Crystal  System  Method  Remark  Result
bare TiN(100) surface  reaction Mo(NtBu)2(NMe2)2 → Mo(NtBu)2(NMe2)* + NMe2* (Mo(NtBu)2(NMe2)2 = bis(tert-butylimido)bis(dimethylamido)molybdenum) at a full inhibitor layer of trimethoxy(propyl)silane (bound by Si(nPr)(OMe)3 → SiC5H13O2* + CH3O*; 1.7 per nm²), 1.78 nm² of surface per supercell  r²SCAN+rVV10  not checked against measurements; a product has no bond to the surface, and might desorb  reaction energy (from the separated reactants to the adsorbed products) 0.21 eV
decomposition of chemisorbed or physisorbed AlFI₂ to surface-bound AlI₂ and F on Al/Rh-terminated RhAl(110)  -  harmonic transition-state theory on RPBE//rev-vdW-DF2  a bond is so stretched that an adsorbate may be little more than its pieces; only an estimate, as no saddle converged  log10 of the forward rate constant in s⁻¹ (200 °C) 1.3; log10 of the forward rate constant in s⁻¹ (300 °C) 3.2; log10 of the forward rate constant in s⁻¹ (400 °C) 4.6
bare monoclinic ZrO2(-111)  Si atom (in C3H9Si; bonded to 3 C, and to O of the surface) of the adsorbed product of the step SiMe3(NMe2) → SiMe3* + NMe2*, coverage 0.75 per nm²  HSE06 ΔSCF on r²SCAN+rVV10 geometries  its lab check passed, but had no case like this; the product may have lower forms  core-level Si 2p3/2 binding energy (from the vacuum level of the adsorbate-free surface, calibrated to one measured line) 105.95 eV
adsorbed acac layer on Al/Ni-terminated NiAl(110)  1.64 nm² cell, acac: acetylacetonate  optB88-vdW//rev-vdW-DF2  not checked against measurements  mean formation energy per adsorbate (4.3 per nm², against CH4(g), H2O(g) and H2(g)) 4.20 eV